DFT results

ωB97M-V//ωB97X-D3(BJ) predicts that the reaction AsH₂(OH)⁺(g) → AsH(OH)(g) + H⁺(g) (remark: not checked against measurements) has a dissociation energy (T = 0 K) of 6.93 eV.
harmonic transition-state theory on RPBE//rev-vdW-DF2 predicts that the reaction TaBr* + H* → Ta* + HBr* on Al-terminated Al3Ta(110) (remark: a lower minimum lies just before the saddle) has a lg(kf/s⁻¹) at 200 °C, site-normalised, unit coverages of -8.4, a lg(kf/s⁻¹) at 300 °C, site-normalised, unit coverages of -4.6 and a lg(kf/s⁻¹) at 400 °C, site-normalised, unit coverages of -2.0.
optB88-vdW//rev-vdW-DF2 gives SiBrCl₂* → SiBrCl* + Cl* on the Si/Ti-terminated C54-TiSi₂(131) surface (lattice parameters a < b < c) (remark: not checked against measurements) a reaction energy with each species adsorbed separately of -1.16 eV.
DFT (LDA) gives wz-AlN with a cation-site B concentration of 4.17% (stress-free, one quasi-random Al46B2N48 cell, single domain) (remark: the same calculation in r2SCAN+rVV10 missed its lab check) a piezoelectric coefficient d33 of 5.7 pm/V, a piezoelectric coefficient d31 of -2.4 pm/V, a piezoelectric coefficient d15 of -2.8 pm/V and a thin-film piezoelectric coefficient d33,f along c, substrate-clamped of 4.27 pm/V.
rev-vdW-DF2 on r2SCAN+rVV10 geometries gives the reaction P-O + H2 → P-H + H-O of one molecule with one P-O bond in BPSG with an atomic ratio B:P:Si = 3:2:14 (modeled as Si₂₈B₆P₄O₇₅) (at one 1.56 Å bond picked for a low transition state, with the attacked P bonded to 4 O, and the leaving O to 1 P and 1 Si at an angle of 152° to the bond) (remark: the same calculation in r2SCAN+rVV10 missed its lab check on reaction energies; the glass is a bond-switching model; other bonds change too) a reaction energy relative to the gas-phase molecule and the pristine glass (negative = exothermic) of 0.49 eV.
r2SCAN+rVV10 gives a surface Hf atom (bonded to 6 O, and to S of the adsorbate; 3.3 Å below the adsorbate-free surface's top heavy atom) beside intact adsorbed MeSH on a-HfO₂ functionalized with OH at 6.7 groups/nm² (coverage 0.84 per nm²) (remark: one small patch, and a learned potential made the glass) a length of the shortest hafnium–oxygen bond of 1.99 Å, a longest Hf–O bond of 2.26 Å and a surface–adsorbate Hf–S bond length of 2.96 Å.
r2SCAN on r2SCAN+rVV10 geometries predicts that a surface Ru atom (bonded to O and 9 Ru, and to 2 C and W of the adsorbate; 0.9 Å below the adsorbate-free surface's top heavy atom) beside reacted W(CO)6 (split into C5O5W (on Ru) and CO (on Ru)) on Ru(0001), with a quarter layer of O in hcp hollows (2×2) (coverage 0.99 per nm²) (remark: other products may be lower) has a ground-state QTAIM charge of Ru of 0.33 e and a Bader atomic charge q(Ru) in the core-hole final state, hole charge counted of 0.01 e.
r2SCAN+rVV10 predicts that wurtzite Al0.67Sc0.33N with Ga on 16.7% of the cation sites ((0001) film at -2% biaxial strain, one quasi-random Al24Sc16Ga8N48 cell, uniform polarization reversal through the layered hexagonal structure) (remark: not checked against measurements) has an energy barrier for polarization reversal of 410.9 meV per formula unit and a total energy change on polarization reversal with the dopant configuration frozen of 1.4 meV per formula unit.
hybrid DFT (HSE06) gives a nearest-neighbor V_{O}–Ga_{Sn} pair in rutile SnO₂ in P4₂/mnm, tetragonal (in its lowest form at each charge) (remark: its two charges lie on unlike sites or axes; not checked against measurements) a trap level Et − Ev (+2/+1) of 0.11 eV, a d(ET − EV)/dp, +2/+1 level of -11 meV/GPa and a pressure coefficient of the energy separation from the (+2/+1) level up to the CBM of 66 meV/GPa.
transition-state theory on r2SCAN+rVV10 gives the reaction O-H* + AlCl3 → O-AlCl2* + HCl at a full inhibitor layer of (dimethylamino)trimethylsilane (bound by SiMe3(NMe2) + H* → SiC3H9* + C2H7N; 2.8 per nm²), less one molecule per cell, on amorphous SiO₂ with 4.1 OH per 100 Å² of surface (1.45 nm² cell, gas at 10 Pa) (remark: not checked against measurements; one patch of a glass that a learned potential made; the slab has a lower form; with estimated vibrations) a log10(k_des/s⁻¹) of the gaseous product at 250 °C of 12.6 and a base-10 logarithm of the reactive sticking coefficient, 250 °C of 0.0.
r2SCAN+rVV10//rev-vdW-DF2 gives the reaction Rh(cyclo[CCHCHCHCH])* → Rh* + cyclo[CCHCHCHCH]* on Si-terminated MnP-type RhSi(011) (axes b < a < c) (remark: the same calculation in rev-vdW-DF2 missed its lab check; the saddle has no imaginary mode on a rigid slab) an activation energy from the adsorbed reactant of 1.78 eV.
r2SCAN with HSE06 band edges gives Co_{Al} in monoclinic Al₇InN₈ in Cm, monoclinic (an ordered alloy, on the 4b site with 4 N neighbours at a mean 1.89 Å) (remark: this method missed its lab check on levels) an E_ZPL (hole capture, initial charge -1) of 2.47 eV, a lattice reorganization energy λ (h⁺ capture, initial q = -1) of 0.49 eV, an average phonon energy for hole capture in charge state -1 of 81 meV, a lower-bound estimate of the Huang–Rhys parameter S for hole trapping in charge state -1 of 6.0, a crossing-point barrier for nonradiative multiphonon hole capture by the center in charge state -1 of 2.01 eV and an emission FWHM at 300 K for hole capture in charge state -1 of 0.49 eV.
r2SCAN+rVV10 predicts that tetrakis(dimethylamido)hafnium adsorbed on a full inhibitor layer of acetic acid (bound by AcOH + OH* → C2H3O2* + H2O; 5.6 per nm²) on Cu₂O(100) surface bearing 5.6 bridging OH groups per nm², representing the native oxide of copper (1.43 nm² cell) (remark: not checked against measurements) has an E_ads of the molecule (negative = bound) of -0.59 eV.
DFT (r2SCAN) gives a Zn atom (bonded to 4 O; to 5 O without the defect; 3.80 Å from the defect) at an O vacancy (charge 0; the missing O was bonded to 2 Ga and 1 Zn; nearest metals Ga at 1.4 Å, Ga at 1.6 Å, Zn at 1.7 Å, Ga at 3.1 Å and Ga at 3.5 Å) in amorphous 1:1:4 indium-gallium-zinc oxide (remark: not checked against measurements; a learned potential made the glass; with the core hole its sign may differ) an initial-state zinc 1s core-electron binding energy minus its mean value in the film without defects of -0.11 eV and a Zn 1s binding energy shift without final-state effects, relative to the same atom in the absence of the defect of 0.35 eV.
r2SCAN+rVV10 predicts that La,Si-codoped polar orthorhombic (Pca2_1) Hf₀.₅Zr₀.₅O₂ with La on 6.25% and Si on 3.12% of the cation sites and compensating vacancies on 1.56% of the O sites (stress-free, one quasi-random Zr15Hf14La2SiO63 cell, uniform polarization reversal through the tetragonal structure) (remark: not checked against measurements; includes an atom's hop to another site) has an energy barrier for polarization reversal of 37.6 meV per formula unit, a total energy change on polarization reversal with the dopant configuration frozen of -10.7 meV per formula unit and a spontaneous polarization Ps (half the switched charge along c) of 45.7 μC/cm2.
optB88-vdW//rev-vdW-DF2 predicts that the reaction Ni(tmeda)Cl2* + SiI3* → Ni(tmeda)Cl* + SiClI3* on Si-terminated NiSi2(111) (tmeda: tetramethylethylenediamine) (remark: this method puts whole depositions too far uphill) has a reaction energy with each species adsorbed separately of -0.44 eV.